DFT results

According to r2SCAN+rVV10, Ni2SiO4 in Fd-3m has a computed band gap of 2.31 eV.